Crystal, Symmetry, Case, Theory, Remark, Result
PdPt2Ge4 (11-20) surface, #166, 7.9 Å film, HSE06 hybrid DFT, -, mean density of states in a window of roughly ±0.2 eV centred on E_F 0.298 states/eV per atom
ZrNbSi2As2, P4mm, "neutral Nb vacancy, 24-atom cell, from the pure elements", HSE06 hybrid DFT, doubtful: it includes the strain energy of another functional's geometry, energy of formation 4.5 eV